First-principles data

SiHCl3 adsorbed on a silicon-terminated TaSi2(10-12) slab precovered with 17.7 tantalum atoms per nm², 1.53 nm² of surface per periodic cell by rev-vdW-DF2 (remark: an adsorbed state may be short-lived; it may split as it lands; the layer has a lower arrangement that the search missed) -> shortest Cl–Ta bond length between adsorbate and surface 2.58 Å, max. Cl-Si bond length (adsorbate) 2.12 Å, r(Si–H) within the adsorbate 1.48 Å